DFT results

- hydroxylated monoclinic HfO2(001), with 7.6 bridging OH per nm², recoil ejection of O from the surface, kick along the outward normal to the O atom, which has 3 O-Hf bonds to the surface and lies 2.22 Å below the highest atom, 1.06 nm² cell at 0 K: PBEsol on r2SCAN geometries (remark: not checked against measurements) energy cost of removing a neutral oxygen atom with all atomic positions fixed 10.13 eV